Within DFT (PBEsol), Na$_{2}$La$_{2}$SSe$_{3}$ (P3m1) is found to have a mean atomic volume of 28 Å3/atom.

Within HSE06 hybrid DFT, Al3NP2 (P-4m2) (+3% uniaxial strain along [001]) is found to have a calculated minimum vertical band gap of 0.984 eV.

Within PET-MAD-S 1.6 (machine-learned potential), Mg$_{2}$Ir$_{3}$Zn$_{3}$ (Amm2) is found to have a mean atomic volume of 15 Å3/atom.

W$_{2}$Mo (Cmcm) was studied in PBEsol+DMFT, where its largest persistent d-electron local moment in the paramagnet equals 0.059 μB, its largest unscreened (instantaneous) d-shell local moment equals 1.714 μB and its effective mass enhancement equals 1.033.

Within DFT (PBEsol), PtAu2Zn3 (P4/mmm) is found to have a mean atomic volume of 15 Å3/atom.

LaHgBiO (P4/nmm) was studied in DFT-LDA (remark: without LO-TO splitting), where its ω$_{max}$(Γ) equals 363 cm⁻¹.

Ca$_{2}$WO$_{5}$ (C2) was studied in HSE06 hybrid DFT, where its calculated bandgap energy equals 5.0 eV.

TiVMoRu (F$\bar{4}$3m) (cell parameters taken from TiVMoCo) was studied in r2SCAN meta-GGA, where its mean distance to the closest neighbouring atom equals 2.597 Å and its mean bond length between the Ru site and its 8 nearest neighbours equals 2.597 Å.

Within DFT (PBEsol), Ti6N (P-31m) (+0.5% biaxial strain in the (0001) plane) is found to have a lowest Γ-point phonon frequency excluding acoustic modes (imaginary reported as negative) of 159.0 cm⁻¹.

Within DFT (PBEsol), ZnMoO4 (P21/c) is found to have a calculated bandgap energy of 4.2 eV. Measurements on ZnMoO4 (wolframite, P2/c) find a band gap of 3.22 eV.

niobium monosulfide (NbS) (Pm$\bar{3}$m) was studied in optB88-vdW, where its lowest Γ-point phonon frequency excluding acoustic modes (imaginary reported as negative) equals -85.02 cm⁻¹.

Within r2SCAN0+SOC, AlGaP$_{2}$O$_{8}$ (C2) is found to have a calculated bandgap energy of 8.1 eV.

Within DFT (PBEsol), ZnInCd3 (Cm) (on the lattice of ZnInGa3) (remark: without LO-TO splitting) is found to have an ω$_{max}$(Γ) of 286 cm⁻¹.

antiperovskite Sr$_{3}$SnO was studied in r2SCAN+D3(BJ), where its mean atomic volume equals 27 Å3/atom.

Within DFT-LDA, NS$_{2}$O (P$\bar{1}$) (pressure: 4 GPa) is found to have a calculated minimum vertical band gap of 2.037 eV.

Within PBEsol+DMFT, Rh2ZnGa (P4/mmm) is found to have a calculated bandgap energy of 0.0 eV.

Within mBEEF, Mg$_{2}$Zr$_{2}$Au$_{2}$AgZn (P$\bar{4}$m2) is found to have a mean atomic volume of 18 Å3/atom.

Within r2SCAN meta-GGA, Cu3AuSb8 (C2/m) is found to have an average DOS within approximately ±0.4 eV of the Fermi level of 0.431 states/eV per atom, a highest Γ-point phonon frequency of the simulation cell of 190.7 cm⁻¹ and a mixing enthalpy with respect to Pnnm CuSb$_{2}$ and Pnnm AuSb$_{2}$ of -1.252 meV per atom.

Ni$_{5}$AuSn$_{6}$ (R$\bar{3}$) was studied in SevenNet-l3i5 (machine-learned potential), where its mean atomic volume equals 18 Å3/atom.

Within DFT (PBEsol), Na2PbSnCl6 (R3) (-1% uniaxial strain along [0001]) is found to have an E$_{strain}$ of 0.112 meV per atom and a σ$_{uniaxial}$ (tensile > 0) of -0.127 GPa.

Within HSE03, Al$_{2}$SbAs (P4/mmm) is found to have a calculated bandgap energy of 0.0 eV.

Cu2MnSiSe4 (I-42m) was studied in r2SCAN meta-GGA, where its largest atomic spin magnetic moment equals 4.423 μB.

IrPt3 (Pm-3m) (on the lattice of IrRh3) was studied in r2SCAN meta-GGA, where its electron-phonon coupling parameter equals 0.399 and its average distance an electron travels between collisions at 300 K equals 7.675 nm.

Within DFT-LDA, AgBi$_{3}$S$_{6}$ (P$\bar{1}$) ([010] axis strained uniaxially by +1.6%) is found to have a calculated bandgap energy of 0.0 eV.